First-principles data

r²SCAN ΔSCF on r²SCAN+rVV10 geometries gives a surface Mo atom (bonded to H and 10 Mo, and to C of the adsorbate; level with the adsorbate-free surface's top heavy atom) beside intact adsorbed CoCp2 on bare Mo(110) (coverage 0.89 per nm²) (remark: its lab check passed, but had no case like this; partly dissociated, with a bond stretched by over 18%) a core-level Mo 3d5/2 binding energy (from the Fermi level, calibrated to one measured line) of 227.75 eV, a core-level Mo 3d5/2 binding-energy shift (relative to the substrate's own line) of -0.14 eV, an initial-state part of the Mo 3d5/2 shift (relative to the substrate's own line) of -0.08 eV and a final-state (screening) part of the Mo 3d5/2 shift (relative to the substrate's own line) of -0.06 eV.